Computed values

Crystal & Case & Method & Remark & Energy of the conduction valley at 0.33 along Γ→Z above the CBM, undoped host [eV] & Δ(E_valley − E_CBM) on doping for the conduction valley at fraction 0.33 from Γ toward Z [eV] \\
\hline
Si3Ge (P-4m2) with a substitutional Zn concentration of 7.5×10²⁰/cm³ (2.08% of Si lattice sites) & ordered alloy, periodic array of neutral dopants, site beside 2 Si and 2 Ge, at the undoped r2SCAN lattice, site symmetry mm2, no spin-orbit coupling & HSE06 on r2SCAN geometries & not checked against measurements; another form is close in energy, and other methods may prefer it & 0.179 & 0.006 \\
Si3Ge (P-4m2) with a substitutional Sb concentration of 3.8×10²⁰/cm³ (1.04% of Si lattice sites) & ordered alloy, periodic array of neutral dopants, site beside 2 Si and 2 Ge, at the undoped r2SCAN lattice, site symmetry mm2, no spin-orbit coupling & TASK on r2SCAN geometries & not checked against measurements; another form is close in energy, and other methods may prefer it & 0.254 & 0.010 \\
Si3Ge (P-4m2) with a substitutional Tl concentration of 7.5×10²⁰/cm³ (6.25% of Ge lattice sites) & ordered alloy, periodic array of neutral dopants, at the undoped r2SCAN lattice, no spin-orbit coupling & DFT-r2SCAN & not checked against measurements & 0.189 & 0.011 \\